Simulation summary

Q: What does ωB97M-V//ωB97X-D3(BJ) give for gaseous LaEt3 (name: triethyllanthanum)?
A: The La 6s share of the extra electron's orbital in the relaxed anion is 44 %, the La 5d share of the extra electron's orbital in the relaxed anion is 27 %, the share of the extra electron's orbital in the relaxed anion that lies outside the free atoms' occupied shells is 25 % and the root-mean-square radius of the extra electron's orbital in the relaxed anion is 3.1 Å.